Simulation summary

amorphous InGaZnO4 of low density (5.53 g/cm³), O atom (bonded to 1 In and 3 Zn; to 2 In and 2 Zn without the defect; 2.86 Å from the defect) at an O vacancy holding one H (charge -1; as H on metal; the missing O was bonded to 3 In and 1 Ga; nearest metals Ga at 2.0 Å, In at 2.2 Å, In at 2.3 Å, In at 2.7 Å and In at 3.0 Å); DFT (r2SCAN) (remark: not checked against measurements; a learned potential made the glass; metals trap two of the electrons, and in HSE06 such forms are almost never as stable as charge +1; without the cell's charged background, about 0.2 eV higher per unit of positive charge; with the core hole its sign may differ); O 1s binding energy shift without final-state effects, relative to the O average in the defect-free film: -0.15 eV; initial-state O 1s core-level binding energy shift relative to the same atom in the defect-free structure: 0.04 eV